{"formula": "NiPtGe2", "sg": "P21/m", "xc": "r2SCAN", "total magnetic moment per atom [μB/atom]": 0.0}
{"formula": "YAuAl", "sg": "Pnma", "xc": "r2SCAN", "total magnetic moment per atom [μB/atom]": 0.0}